Computed values

| formula | symmetry | case | method | remark | result |
|---|---|---|---|---|---|
| a-InGaZnO4 surface at a coverage of 6.9 OH/nm² | - | band of the skeletal bend at N bonded to two C and Si (mixed with the torsion of CH3 bonded to C; skeletal bend at CH2 bonded to C and N; the lower in wavenumber of 2 such; one mode per cell) at the reacting site before the step O-H* + O-SiH2(NEt2)* → (O)2SiH2* + HNEt2 (earlier: SiH2(NEt2)2 binds at O-H and loses NEt2 as HNEt2), 1.2 nm² cell | r2SCAN+rVV10 | not checked against measurements; one small patch, and a learned potential made the glass | infrared intensity per cell for polarization perpendicular to the surface 0.1 km/mol |
| reactant complex of the gas-phase ligand exchange Rh(EtCp)(CO)2 + Al(CH3)3 → Rh(CH3)(CO)2 + Al(EtCp)(CH3)2 | - | singlet | ωB97X-D3(BJ) | - | r(Al–C) for the bond made in the reaction 3.26 Å; MBO of the Al–C bond that forms in the reaction 0.02 |
| hydroxylated m-ZrO2(-111) slab with 4.5 bridge-bonded OH per nm² of surface | - | C atom (bonded to H and 2 C; one of 5 alike) of intact adsorbed PhSH, coverage 0.75 per nm² | r2SCAN+rVV10 | at best metastable, as a reacted form is lower | d(C–H) 1.08 Å; C–C bond length 1.39 Å; z − z(top heavy atom of the adsorbate-free surface) 2.2 Å |
| an O vacancy with added 2 F near the interface of amorphous La2O3 on amorphous HfO2 | - | 0.5 Å into the amorphous HfO2 from interface 1 | HSE06 | one site in one model; a lower structure may be missing; includes a wider rearrangement of the stack; not checked against measurements | energy change on passivation, atoms exchanged with F2 molecules, Fermi level at midgap of amorphous La2O3 (negative if exothermic) -9.03 eV; passivation energy by reaction with 2 HF molecules and release of H2, negative if exothermic, Fermi level at midgap of amorphous La2O3 -3.22 eV |
| Ge(110):H (one H per top Ge atom) after 6.6 nm⁻² of the H is displaced by Cl | - | 1.36 nm² cell | rev-vdW-DF2//r2SCAN+rVV10 | r2SCAN+rVV10 missed its lab check on level shifts | change in the vacuum level from the unmodified surface, with potentials aligned deep in the slab 1.49 eV |
| c-elemental silicon | - | Pt_Si–C_i, net spin 1 μB at charge +1 and 0 μB at charge 0, in a metastable form at charge +1 | HISS | the same atoms are lower as another defect; the spin is unsure; from an extrapolated curve; such barriers missed their lab check, and real ones can be far lower | height of the crossing point above the initial-state minimum in the configuration coordinate diagram, hole capture at q = 0 0.02 eV |
| gas-phase reaction WF6 + Si(NH2)(OSiH3)3 → W(NH2)F5 + SiF(OSiH3)3 | - | second reactant: a molecular model of an amino group on oxide; surface modeled: silicon oxynitride | ωB97M-V//ωB97X-D3(BJ) | not checked against measurements; DFT didn't confirm the whole path | singlet TS enthalpy at 298 K with respect to the isolated reactants (step 1 of 2) 27.8 kJ mol⁻¹ |
| zinc-blende InAs | F-43m | Al on In's site, neutral | HSE06 (partly with r2SCAN force constants) + T-matrix | not checked against measurements | lowest resonance frequency in phonon scattering from the phase shifts, including broad resonances 2.0 THz |
| amorphous In-Zn mixed oxide with a molar In-to-Zn ratio of 1:5 | - | O atom (bonded to 1 In and 3 Zn; 2.80 Å from the defect) at an O vacancy holding one H (charge +1; as H on metal; the missing O was bonded to 2 In and 1 Zn; nearest metals Zn at 2.0 Å, In at 2.1 Å, In at 2.5 Å, Zn at 2.8 Å and Zn at 3.2 Å) | HSE06 on r2SCAN geometries | such values missed their lab check; a learned potential made the glass | ¹⁷O NMR quadrupolar coupling parameter C_Q 4.32 MHz |
| reaction Ni(Me-amd)2* → Ni(Me-amd)* + Me-amd* on Al/Ni-terminated NiAl(110) precovered with 2.4 Me-amd per nm² | - | 1.64 nm² cell, Me-amd: N,N'-dimethylacetamidinate | rev-vdW-DF2 | this method missed its lab check on clean surfaces' barriers; an adsorbed state may be short-lived; the barrier may be far too high, as the path may not begin at the reactant's lowest pose; the saddle has no imaginary mode on a rigid slab | forward barrier E_a,fwd, referenced to the adsorbed reactant 0.62 eV |
| Mo-site Cl substitution at the coincidence interface joining tetragonal MoSi2(110) to TiN(001) | - | most stable site, one solute atom per 1.06 nm², matched at 6:12 surface cells, rotated by 1.7°, TiN strained by 2.7% and -3.8% | r2SCAN | an idealized interface, with no sites tried inside the TiN | shortest Cl–Si interatomic distance involving the solute 2.34 Å; shortest Cl–Ti interatomic distance involving the solute 2.36 Å; shortest Cl–N interatomic distance involving the solute 2.85 Å; Bader charge of the chlorine solute -0.82 e; atomic volume of the Cl solute (Voronoi) 17.0 Å^3 |
| Ga-site vacancy close to the HfO2/GaN(0001) interface | - | 6.1 Å into the GaN from interface 1, the Ga face, (0001), of GaN against HfO2, at a site bonded to 4 N | r2SCAN | one site in one model; a broken-symmetry spin state; the same calculation in HSE06 missed its lab check | effective correlation energy U for defect charge q = 0 0.78 eV |
| SiH2Cl2* → SiHCl2* + H* elementary reaction on Si-terminated PtSi ((011) facet, axes b < a < c) with an Si precoverage of 15.8 per nm² | - | 1.58 nm² cell | r2SCAN+rVV10//rev-vdW-DF2 | the same calculation in rev-vdW-DF2 missed its lab check on clean surfaces' barriers; the search may have missed a lower arrangement of the layer | forward barrier E_a,fwd, referenced to the adsorbed reactant 0.67 eV; E_TS − E(gas-phase reactant) 0.24 eV |
| 4H-carborundum | - | B_C–S_C, 4H polytype, charge 0, spin 1/2, on the hexagonal site of C and the quasi-cubic site of C, about C1 symmetry, nucleus: Si with 4 C at 1.88 to 1.89 Å, 2.72 Å from the atom with the most spin | r2SCAN on HSE06 geometries | probably depends on the cell's size | spin-up minus spin-down electron count in the atom's Voronoi cell 0.056 electrons |
| amorphous In-Zn oxide (In:Zn = 5:1) | - | O atom (of a hydroxyl; neighbours In at 2.27 Å (which has 5 O), In at 2.39 Å (6 O), In at 2.43 Å (6 O); H at 0.976 Å; 0.98 Å from the defect) at interstitial H (charge +1; as a hydroxyl; nearest metals In at 2.4 Å, In at 2.5 Å, In at 2.6 Å, In at 2.8 Å and In at 3.3 Å) | LAK with a full core hole on r2SCAN geometries | such values missed their lab check; a learned potential made the glass | O K-edge XAS onset shift vs. the same atom in the defect-free structure 2.01 eV; defect-induced shift of the same atom's O K-edge absorption centroid 0.56 eV |
| aqueous reaction of the HF2⁻ ion with ZrF3-NH2 (a model cluster for the oxidised surface of zirconium nitride) that breaks the Zr–N bond | - | 3 further explicit waters, etchant at 1 mol/L, a path on which the metal first binds the new group | ωB97M-V/SMD//B3LYP-D4 | this method missed its lab check; the metal has fewer neighbors than in many solids, so may react far more easily than its film; the metal may hold too few waters; ωB97M-V's barriers on metals are below measured ones | free energy of activation ΔG_act (25 °C, max. rise from reactants or any prior minimum) 42.8 kJ mol⁻¹; log₁₀(k_TST/s⁻¹) per bond (25 °C, [etchant] = 1 M) 5.3 |
| monoclinic hafnium dioxide | P21/c, monoclinic | Nb_Hf–Y_Hf, in its lowest form at each charge | HSEsol | the supercell may bias an open shell's anisotropy; not checked against measurements | lowest eigenvalue of the elastic dipole tensor in charge state +1, with the Fermi level at the VBM (positive for lattice expansion) 1.1 eV; intermediate principal component of the defect elastic dipole in charge state +1, Fermi energy at the valence-band maximum, positive for a defect that expands the host 3.3 eV; highest principal component of the elastic dipole tensor, P_max (charge state +1, Fermi level at the valence band maximum, positive for expansion of the host) 4.9 eV |
| zinc-blende gallium(III) arsenide | F-43m, cubic | Mg_Ga–v_As, charge +2, atom: As with 3 Ga at 2.42 to 2.45 Å and 1 Mg at 2.49 Å, 2.5 Å from the defect | r2SCAN | - | As Bader charge q (ground state) -0.99 e; Δq_Bader(As) relative to the pristine bulk -0.32 e |
| interstitially incorporated Ni in amorphous ZrSiO4 | - | mean over cells' lowest sites | DD-PBE0 on r2SCAN geometries | not checked against measurements; a learned potential made the glass | (2+/1+) level relative to the valence band maximum 4.25 eV; (1+/0) level relative to the valence band maximum 5.29 eV |
| Mo2C (molybdenum hemicarbide) | Pbcn, orthorhombic | F_i defect, most stable site, F taken from HF with release of H2 | RPBE on rescaled r2SCAN geometries | not checked against measurements | energy of solution ΔE_sol (ZPE not included) 3.81 eV; E_sol incl. r2SCAN ZPE 3.76 eV |
| a shorted capacitor of polar (Pca21) Hf0.5Zr0.5O2 (001) between W(110) electrodes | - | 8 cation planes thick, ordered alloy, bcc W strained to fit the film, abrupt single-domain model, polarization counted from cubic fluorite, polarized from bottom to top, with one added O atom between cation planes 4 and 5 from the bottom, one per 79 Å², neutral cell | PBEsol on r2SCAN+rVV10 geometries | not checked against measurements | E_f of the added O vs. O2 at 0 K (uncorrected) 1.29 eV |
| parallel CdCl2 (top)/SnSe2 (bottom) bilayer along the AbC AbC → AbC BcA sliding path | - | sites lettered from the bottom, anions in capitals, strained to a common lattice | optB86b-vdW | not checked against measurements | unit-cell parameter 3.827 Å; change in the potential step ΔV = V(vacuum above) − V(vacuum below) -20.0 mV; switchable 2D sheet polarization (half the size of the change in dipole per area normal to the plane) 0.089 pC/m |
| bare Ru(0001) | - | band of the symmetric Ru-C stretch of CH bonded to two C and Ru (mixed with the skeletal bend at CH bonded to two C and Ru; one mode per cell) at the reacting site before the step C5H5* → C5H4* + H* (earlier: Cp is adsorbed alone), 1.0 nm² cell | PBEsol | - | mean internuclear distance r of the bonds taking part in the stretch 2.252 Å |
| HfZrO4 | Pc | La on Zr's site next to Si on Hf's site, polar orthorhombic phase, Hf and Zr in alternate (001) planes, charge -1, C1 symmetry, local vibrational mode: the 2nd highest of 3 | HSE06 at r2SCAN's lattice | its lab check passed, but had no case like this; may lie within the host's longitudinal optical band | mode frequency (harmonic) 837 1/cm |